Compound; Space group; System; Functional; Remark; Result
removal of one fluorine atom from an isolated NbF₂Cl₃ molecule to leave NbFCl₃; -; -; CCSD(T)//ωB97X-D3(BJ); "not checked against measurements; some of this molecule's thresholds have a large triples correction"; 0 K bond dissociation energy 4.78 eV
amorphous In-Ga-Zn oxide (In:Ga:Zn = 5:1:6); -; "In atom (bonded to 5 O; 2.80 Å from the defect) at an O vacancy (charge 0; the missing O was bonded to 3 In and 1 Zn; nearest metals Zn at 1.6 Å, In at 2.1 Å, In at 2.3 Å, In at 2.8 Å and In at 2.9 Å)"; LAK on r²SCAN geometries; "such values missed their lab check, which had only other elements; a learned potential made the glass"; indium-115 quadrupolar coupling C_Q -200 MHz
H loss from SiH₃CH₃* to give SiH₂CH₃* and H* on the Si-terminated (101̄2) facet of NbSi₂ already carrying 16.3 F adatoms per nm²; -; lateral cell area: 1.53 nm²; harmonic transition-state theory on RPBE//rev-vdW-DF2; "the surface itself rearranges; it may split as it lands; the layer has a lower arrangement that the search missed; the layer rearranges into a higher form than its reference, and a lower one may exist; may include a further rebuilding of the surface; the reactant is unbound in this method, so this means little"; "base-10 logarithm of the forward reaction rate constant in s⁻¹ at 200 °C -11.6; base-10 logarithm of the forward reaction rate constant in s⁻¹ at 300 °C -7.6; base-10 logarithm of the forward reaction rate constant in s⁻¹ at 400 °C -4.8"
cleavage of the Ge-Ge linkage in the Ge cluster model GeH₂(OH)-GeH₃ by aqueous F⁻ together with NH₄⁺; -; extra explicit H2O: 3, etchant: 1 mol/L, preassociated, mechanism: associative; LC-ωPBE-D3(BJ)/SMD//B3LYP-D4; "this method missed its lab check; ωB97M-V's barriers for Ge and SiGe are far above those from measured etch rates"; "Gibbs free energy barrier at 25 °C (largest rise from the reactants or any preceding minimum) 136.7 kJ/mol; per-bond log10 TST rate (rate in s⁻¹) for 1 M preassociated etchant at T = 25 °C -11.2"
reaction Rh(MeCp)(chd)* + O* → Rh(MeCp)* + cyclo[CH(O)CHCH2CH2CHCH]* on Rh(100); -; chd: 1,3-cyclohexadiene; harmonic transition-state theory on rev-vdW-DF2; "this method missed its lab check on barriers; an adsorbed state has a lower form, perhaps behind a barrier; the path may rise further; only an estimate, as no saddle converged"; "log₁₀(k1/s⁻¹), forward step, per site with θ = 1 for each adsorbed reactant, T = 200 °C 5.1; log₁₀(k1/s⁻¹), forward step, per site with θ = 1 for each adsorbed reactant, T = 300 °C 6.2; log₁₀(k1/s⁻¹), forward step, per site with θ = 1 for each adsorbed reactant, T = 400 °C 7.0"
O vacancy with extra NH, near the a-Al₂O₃/a-InGaZnO₄ interface; -; 1.5 Å into the a-InGaZnO₄ from interface 1; DFT-r2SCAN; "one site in one model; the glass itself may hold the carrier; the passivant doesn't stay bonded at the defect; includes a wider rearrangement of the stack; an unsure charge correction; the same calculation in HSE06 missed its lab check"; "E(+6/+5) − EV, with EV of amorphous InGaZnO₄ 0.65 eV; E(+5/+2) − EV, with EV of amorphous InGaZnO₄ 0.81 eV"
T-phase (P42/nmc) HfO₂ (101) film with 6 layers of metal ions and vacuum on both sides; -; (hkl) referred to 3.6 × 3.6 × 5.2 Å, 2 H₂O taken up on each face, 2 Al-for-Hf substitution and 1 O vacancy per 45 Å² cell, dopants in the middle layers; r²SCAN on r²SCAN+rVV10 geometries; not checked against measurements; solution energy relative to corundum and monoclinic HfO₂ 0.585 eV per Al
Ga-Zn-O in the amorphous phase (Ga:Zn at. ratio 1:5); -; "Zn atom (neighbours O at 1.95, 2.05, 2.12 and 2.42 Å; H at 1.74 Å; nearest metal Ga at 2.96 Å; 1.74 Å from the defect) at an O vacancy with one H 2.3 Å away (charge -1; as H on metal; the missing O was bonded to 2 Ga and 1 Zn; the metals nearest to the vacant site are Ga at 1.6 Å, Ga at 1.8 Å, Zn at 2.5 Å, Zn at 2.9 Å and Zn at 3.3 Å)"; HSE06 ΔSCF on r²SCAN geometries; "not checked against measurements; a learned potential made the glass; metals trap two of the electrons, and in HSE06 such forms are almost never as stable as charge +1; without the cell's charged background, about 0.2 eV higher per unit of positive charge"; Zn 2p core-level binding energy shift relative to the Zn average in the defect-free film -0.05 eV
tetragonal InAlP₂; P4̄m2; Sc-for-In substitution; DD-RSH-CAM; -; only stable charge state 0.00 e
bare HfO₂(1̄11) (monoclinic); -; "reaction InMe2* → InMe* + Me* (further dissociation; following InMe3 → InMe2* + Me*; the grafted In is bonded to two O of the surface), lateral cell size 1.31 nm²"; HSE06-D3(BJ)//r²SCAN+rVV10; not checked against measurements; reaction energy ΔE 1.18 eV
reaction HfCp(NH)Cl* → HfCpCl* + NH* on Hf/N-terminated HfN(100); -; -; r²SCAN+rVV10//rev-vdW-DF2; this method puts whole depositions too far uphill; energy change of the surface reaction, each species adsorbed on its own 1.48 eV
clean Ta(110) surface; -; N atom (bonded to 5 Ta of the surface) of adsorbed atomic N, θ = 0.81 nm⁻²; RPBE ΔSCF on r²SCAN+rVV10 geometries; not checked against measurements; EB(N 1s) + Φ(adsorbate-free surface) − EB(N 1s of N bonded to 3 H in gas-phase NH₃) -3.67 eV
h-BN; P6₃/mmc; Mg-for-B substitution adjacent to a C-for-B substitution, at the measured lattice, charge +1, spin 1/2, about C1 symmetry, nucleus: Mg with 4 N at 1.94 to 2.14 Å, part of the defect, 1.97 Å from the atom with the most spin; DFT-HSE06; the isotropic part lacks core polarization; "²⁵Mg isotropic hyperfine coupling constant 8.54 MHz; b(²⁵Mg) = (A∥ − a)/2 -0.76 MHz"
Ge4Se3S; P-1; Pb on Ge's site, an ordered alloy, on the 2i site with 1 S + 2 Se neighbours at a mean 2.53 Å; r²SCAN+rVV10; -; QTAIM charge of the Pb atom with the defect in the 0 charge state 0.94 e
Ga₂O₃ in the amorphous state; -; "Ga atom (neighbours O at 1.83, 1.87, 1.87 and 1.88 Å; nearest metal Ga at 2.97 Å; 4.08 Å from the defect) at an O vacancy with one H 3.4 Å away (charge 0; as H on metal; the missing O was bonded to 3 Ga; the metals nearest to the vacant site are Ga at 2.2 Å, Ga at 2.4 Å, Ga at 2.6 Å, Ga at 3.1 Å and Ga at 3.3 Å)"; DFT-r2SCAN; "a learned potential made the glass; this form is never the stable one in HSE06"; "s-like net spin within the atom's PAW radius 0.002 electrons; p contribution to the atom's net spin in its projector augmented-wave (PAW) sphere 0.003 electrons; nd↑ − nd↓ in the atom's PAW sphere 0.001 electrons"
diffusion of the pair of substitutional Cl and a vacancy on Si sites along the coincidence interface of tetragonal MoSi2(110) with Ta-terminated WC-type TaN(0001); -; 4:9 coincidence cell, rotation angle 0.1°, TaN strained by 2.8% and 2.5%; DFT-r2SCAN; "this method missed its lab check; an idealized interface; may depend on the cell's width"; "diffusion barrier along [1̄11] 3.00 eV; migration energy in the plane, orthogonal to [1̄11] 3.00 eV; minimum migration barrier over directions, relative to the bulk value 1.48 eV; migration barrier in the easiest direction minus the bulk's, plus the segregation energy -0.74 eV"
cubic Ga₃AlP₄; P4̄3m; Ca-for-Al substitution, alloy with ordered site occupancies; DD-RSH-CAM; "not converged with the cell's size; this method missed its lab check on levels"; photoluminescence linewidth at 300 K for recombination of a conduction-band electron with the defect in charge state 0 0.27 eV
InGaZnO₄ in a low-density amorphous state at 5.24 g/cm³; -; "O atom (bonded to 3 Zn; 2.98 Å from the defect) at an O vacancy holding one H (charge -1; as H on metal; the missing O was bonded to 1 In, 1 Ga and 1 Zn; nearest metals Ga at 1.5 Å, Zn at 1.7 Å, In at 2.3 Å, Zn at 3.0 Å and Zn at 3.3 Å)"; DFT-r2SCAN; "not checked against measurements; a learned potential made the glass; it may ionize in a larger cell; metals trap two of the electrons, and in HSE06 such forms are almost never as stable as charge +1; without the cell's charged background, about 0.2 eV higher per unit of positive charge; with the core hole its sign may differ"; "initial-state O 1s binding energy relative to the average for oxygen in the defect-free film -0.46 eV; initial-state contribution to the O 1s binding energy shift, referenced to the same atom with no defect present -0.04 eV"
reaction MoH(EtCp)* → MoH* + (EtCp)* on Mo(110); -; -; harmonic transition-state theory on optB88-vdW//rev-vdW-DF2; "the same calculation in rev-vdW-DF2 missed its lab check on barriers; an adsorbate's ring lies on the surface, and has nearly left its metal; the saddle has no imaginary mode on a rigid slab"; "base-10 logarithm of the forward reaction rate constant in s⁻¹ at 200 °C 8.1; base-10 logarithm of the forward reaction rate constant in s⁻¹ at 300 °C 9.0; base-10 logarithm of the forward reaction rate constant in s⁻¹ at 400 °C 9.6"
Si–Si bond cleavage in the silicon cluster model SiH(SiH₃)F-SiH₃ by OH⁻ in the presence of N(CH₃)₄⁺ in aqueous solution; -; extra explicit H2O: 3, etchant: 1 mol/L, preassociated, mechanism: associative; ωB97M-V/SMD//B3LYP-D4; "this method missed its lab check; no saddle was found, so a constrained structure stands in for it"; E_elec rel. to isolated reactants (TS1, Si-O formation/H transfer) -29.2 kJ/mol
t-ZrO₂:La (P42/nmc) with 6.25% La on the cation sublattice and 1.56% charge-compensating V_O on the O sublattice; -; coherent with the (001) plane of the polar phase at -2% biaxial strain, in its own most stable orientation, one SQS supercell (Zr₃₀La₂O₆₃); DFT (LDA); the same calculation in r2SCAN+rVV10 missed its lab check; ΔE vs. polar Pca21 film -23.3 meV per formula unit
a Si dangling bond (backed by three N) with added S near the interface of Si3N4 on the polar faces of GaN; -; 1.0 Å into the amorphous Si3N4 from interface 2, the N face, (000-1), of GaN against Si3N4; TASK; "one site in one model; a metastable level in HSE06; a lower structure may be missing; the passivant also bonds to other atoms; its rebonding leaves an atom further out short of a bond; involves a charge at which the stack's own anions bond to each other; the same calculation in HSE06 missed its lab check"; Fermi level position above the GaN VBM where the stable charge state changes between +1 and 0 1.76 eV
the aqueous cleavage of the Ge-Ge bond of Ge(OH)2F-GeH3 (a cluster model of germanium) by HF2⁻; -; 3 further explicit waters, etchant at 1 mol/L, associative path; LC-ωPBE-D3(BJ)/SMD//B3LYP-D4; "this method missed its lab check; in ωB97M-V/SMD it lies below a neighboring minimum, so is no barrier from that side"; fourth transition-state free energy with respect to infinitely separated reactants (hydrogen transfer, 25 °C) 130.6 kJ/mol
H₂S-covered zinc-blende ZnS(110) (one molecule per topmost Zn, degree of dissociation into SH and H equal to 1/3); -; "band of the S-H stretch of hydrogen-bonded SH2 bonded to Zn (the lower in wavenumber of 2 such; one mode per cell) at the reacting site after the step S-H* + SiMe3(NMe2) → S-SiMe3* + HNMe2, A_cell = 1.2 nm²"; rev-vdW-DF2; the product may have lower forms; harmonic wavenumber 1790 cm⁻¹